Computed values

oxygen-deficient tetragonal Hf0.5Zr0.5O2 (P42/nmc), 1.56% of O sites vacant with no charge compensation, on a (001) polar-phase template at 0% epitaxial strain, in its own energetically favored orientation, one Hf16Zr16O63 quasirandom configuration
functional: DFT-LDA
remark: not checked against measurements
⟨ε∞⟩: 5.60

amorphous phase of In-Ga-Zn-O with 2:1:1 cation stoichiometry, In atom (bonded to 5 O; 3.29 Å from the defect) at an O vacancy holding two H (charge +2; as one H on metal and a hydroxyl; the missing O was bonded to 3 In and 1 Zn; nearest metals Zn at 1.8 Å, In at 2.1 Å, In at 2.4 Å, In at 2.4 Å and Ga at 3.8 Å)
functional: HSE06 on r2SCAN geometries
remark: such values missed their lab check, which had only other elements; a learned potential made the glass
¹¹⁵In nuclear quadrupole coupling constant (C_Q): 130 MHz

asymmetric 48.6° grain boundary (2 -5 0)/(-14 -1 8) (Σ87) in fluorite CoSi2
functional: PBEsol + Landauer transport
remark: the same calculation in r2SCAN missed its lab check on pure metals' clean boundaries; without spin, though a magnetic state lies lower; may not be converged
Sharvin-corrected specific resistance: 2.62 fΩ m²
mean reflection coefficient for electrons arriving from the (2 -5 0) grain: 67.8 %
mean reflection coefficient for electrons arriving from the (-14 -1 8) grain: 68.1 %
Landauer conductance per unit area: 0.2590 ×10¹⁵ S/m²

gas-phase dissociative ionization e⁻ + Zn(OH)(hfac) → Zn(OH)⁺ + hfac + 2 e⁻, hfac: hexafluoroacetylacetonato
functional: ωB97M-V//ωB97X-D3(BJ)
remark: not checked against measurements
thermochemical threshold at 0 K: 12.90 eV

Ni2Ta3Si (space group Fd-3m), at the r2SCAN equilibrium geometry
functional: r2SCAN meta-GGA
G/A (ballistic) across (001): 0.238 ×10¹⁵ S/m²
G/A (ballistic) across (110): 0.248 ×10¹⁵ S/m²
G/A (ballistic) across (111): 0.254 ×10¹⁵ S/m²

rutile-phase TiO2, (100) film strained 25% of the way to the lattice of RhO2, space group Pnn2, the ideal rutile cell's axes
functional: DFT (PBEsol)
remark: the same calculation in r2SCAN+rVV10 missed its lab check; functionals disagree on whether it's polar; the cell is polar, so this may be a frozen ferroelectric's response; r2SCAN+rVV10 missed a lab check of how strain shifts anatase's soft mode; undoped rutile TiO2 comes out much too soft
soft-mode frequency along the a axis: 99 cm^-1
frequency of the b-polarised soft phonon: 103 cm^-1
soft-mode frequency along the c axis: 93 cm^-1
relative contribution of the soft mode to the lattice dielectric constant along a: 0.99
soft-mode fraction of the ionic dielectric constant along b: 0.99
ratio of the soft-mode dielectric strength to the ionic permittivity along c: 1

unsupported 6-cation-layer Hf0.5Zr0.5O2 (100) slab cleaved from the antipolar Pbca phase, indexing cell: 10.0 × 5.2 × 5.1 Å, cation order: alternating Hf/Zr planes, H2O coverage: 1 per 27 Å² cell on each face
functional: HSE06 on r2SCAN+rVV10 geometries
remark: this method missed its lab check; sensitive to the arrangement of H; the k-mesh can miss a band edge
mean bulk-based ionization potential (IP) of the top and bottom surfaces: 7.76 eV

gas-phase reaction Zn(NEt2)2 → Zn(NEt2) + NEt2
functional: CCSD(T)//PBE0-D3(BJ)
remark: not checked against measurements
ΔH_diss(298 K) of the bond: 325.8 kJ/mol